| compound | symmetry | case | method | remark | E_f [eV per atom] |
|---|---|---|---|---|---|
| rhombohedral Au5Bi | R32 | - | PBE | - | 0.04 |
| Sb3AlN3As | P3m1 | - | r2SCAN | doubtful: it includes the strain energy of another functional's geometry | 0.13 |
| ordered TlGaS0.5Se1.5 | - | isolated sheet | PBE+D3(BJ) | doubtful: it includes the strain energy of another functional's geometry | -0.26 |
| Zn3HgSeSTe2 | P3m1 | - | PBEsol | - | -0.39 |
| monoclinic Ti5SnP6 | C2/m | - | r2SCAN | - | -0.94 |
| trigonal BaAg2Se2 | P-3m1 | - | AM05 | - | -0.86 |
| orthorhombic LaScAl2O6 | Imm2 | - | PBEsol | - | -3.37 |
| hexagonal Ti2BSn | P63/mmc | - | PBE | doubtful: it includes the strain energy of another functional's geometry | -0.51 |
| monoclinic In3Ga2AlN6 | Cm | - | SevenNet-l3i5+D3(BJ) (machine-learned potential) | - | -0.42 |
| trigonal Lu3C2I | P-3m1 | - | PET-OMAD-S (machine-learned potential) | - | -0.66 |
| antiperovskite Lu3InN | - | - | PBE | - | -1.02 |
| tetragonal ordered AgAl0.5Ga0.5Te2 | I-4 | - | PBEsol | - | -0.20 |